Simulation summary

## near-interface N_O after H addition in a stack of amorphous Al<sub>2</sub>O<sub>3</sub> on (001)-oriented bixbyite In<sub>2</sub>O<sub>3</sub>, 2.5 Å into the bixbyite In2O3 from interface 1
hybrid DFT (HSE06) results
remark: one site in one model; the passivant doesn't stay bonded at the defect; not checked against measurements
binding energy (positive if bound) relative to interstitial H 7.3 Å into the bixbyite In2O3 (Fermi level at the VBM of bixbyite In2O3): -0.79 eV